First-principles data

When P_Si (site 7 of 10) in SnGe3Si10 (space group R3m, No. 160) (on 1 of 30 sublattice sites) is calculated with HSE, the energy of substitution is 0.5 eV.

When Ta_Mo in Nb2MoSi2 (space group P4/mbm, No. 127) (on 1 of 6 sublattice sites) is calculated with PET-OMat-S (machine-learned potential), the energy of substitution is -0.5 eV.

When Cu_Pb (next to 5 S and 1 Se) in Pb7SnS6Se2 (space group P-1, No. 2) (on 1 of 14 sublattice sites) is calculated with LDA (remark: doubtful: it includes the strain energy of another functional's geometry), the energy of substitution is 2.0 eV.

We ran SG4 on Pb_Al in Zr5AlSn3 (space group P63/mcm, No. 193) (on 1 of 4 sublattice sites) and found that its energy of substitution is 0.7 eV.